DFT results

Calculations on Al4Si3 in P4/mmm with r²SCAN yield a formation energy from the elements of 0.32 eV atom⁻¹.
With r²SCAN, we obtain for BaMo4Sb12 in Im-3 a formation energy from the elements of -0.04 eV atom⁻¹.
Calculations on La3Ru7 in R-3m with r²SCAN yield a formation energy from the elements of -0.05 eV atom⁻¹.
With r2SCAN+rVV10, we obtain for In2TeS5 in P-1 a formation energy from the elements of -0.45 eV atom⁻¹.
Calculations on LuZn11 in Pm-3m with r²SCAN yield a formation energy from the elements of -0.20 eV atom⁻¹.
With r²SCAN, we obtain for Zr2GeN4 in Fd-3m a formation energy from the elements of -1.08 eV atom⁻¹.
With r2SCAN+rVV10, we obtain for MgAuInSe2 in P3m1 a formation energy from the elements of -0.68 eV atom⁻¹.
Calculations on BaNiN in Pnma with r²SCAN yield a formation energy from the elements of -0.59 eV atom⁻¹.